Computed values

r2SCAN run on LiNiSi (P63/mmc) finished: enthalpy of formation = -0.4 eV atom⁻¹
r2SCAN run on monoclinic SrRhF₇ (P2₁, #4) finished: enthalpy of formation = -2.5 eV atom⁻¹